calcium scandium zirconium nitride CaSc2Zr3N6 [C2/m]
functional: r2SCAN
resistivity times mean free path along worst axis: 17.3 ×10⁻¹⁶ Ω m²

Ag2GeSe2S [Cmc2_1]
functional: r2SCAN+rVV10 shifted to the HSE06 gap
refractive index at long wavelengths: 2.82
electronic permittivity: 7.96
refractive index at 589 nm: 3.30
birefringence at long wavelengths: 0.099
birefringence at 589 nm: 0.576
onset of direct absorption at 1 per μm: 1.38 eV

Hf-Cr-Pt compound Hf2CrPt9 [P4/mmm]
functional: r2SCAN
states at Fermi level with spin-orbit coupling: 0.67 per eV per atom
cohesive energy with spin-orbit coupling: 6.00 eV/atom

Pt2Cm2O7 [Fd-3m]
functional: r2SCAN
net moment: 0.00 μB per formula unit

Y-Mn-Al compound Y2Mn3Al9 [Cmcm]
functional: r2SCAN
electrons per atom (filled shells, Y 4d): 2.4
band centre from the Fermi level (filled shells, Y 4d): -2.40 eV
electrons per atom (filled shells, Mn 3d): 5.8
band centre from the Fermi level (filled shells, Mn 3d): -2.72 eV
electrons per atom (filled shells, Al 3p): 2.2
band centre from the Fermi level (filled shells, Al 3p): -3.48 eV

Rb2CeP2S7 [C2]
functional: r2SCAN+rVV10
density: 2.97 g/cm³

Sr-Cu-In compound SrCu5In [I-4m2]
functional: r2SCAN
reflectance (450 nm): 50 %
reflectance (550 nm): 62 %
reflectance (633 nm): 73 %
reflectance (650 nm): 75 %

cesium americium fluoride Cs3AmF8 [I4/mmm]
functional: r2SCAN
mean electron mass: 39.00 m_e